First-principles data

formula; space group; theory; remark; result
cubic Ir1 Ta3; Pm-3n; BEEF-vdW; -; lowest zone-center optical phonon frequency (negative if imaginary) 91.78 cm⁻¹
hexagonal Ag1 C2 Ga1 V4; P-6m2; PET-OMAD-S (machine-learned potential); -; bulk modulus B 165 GPa
trigonal C2 Ta2 W1 Zr1; P3m1; DFT-PBEsol; doubtful; intrinsic resistivity at 300 K 51 μΩ-cm
La2TaNb3Ir4; C222; DFT-HSE06; -; cell volume per atom 21 Å³/atom
cubic N1 Ta1 Zr3; Pm-3m; DFT-HSE06; -; lowest zone-center optical phonon frequency (negative if imaginary) 124.8 cm⁻¹
tetragonal Cu1 Li1 Sc2 Se4; I-42m; MVS; -; calculated Eg (direct) 1.926 eV
rhombohedral strontium iodide; R-3m; evGW0@r2SCAN; -; calculated electronic band gap 6.0 eV
hexagonal C1 Sn5; P-6m2; r2SCAN+SOC; -; cell volume per atom 29 Å³/atom